Computed values

When Co_La in hexagonal lanthanum oxide (q = -2, S = 1, approximate C1 symmetry) is calculated with r²SCAN on HSE06 geometries, the total spin population on the Co atoms is 1.95 electrons, the total spin population on the La atoms is -0.04 electrons and the total spin population on the O atoms is 0.09 electrons.
We ran HSE on Co_Hf in ordered Hf0.5Zr0.5O2 (Pc) (polar orthorhombic phase, Hf/Zr in alternating (001) planes, q = +1, S = 1, approx. C1 symmetry) (remark: a lower, rearranged state exists; the ground state is unsure) and found that its total spin population on the Co atoms is 1.15 electrons, its total spin population on the Hf atoms is 0.00 electrons, its total spin population on the O atoms is 0.86 electrons and its total spin population on the Zr atoms is 0.00 electrons.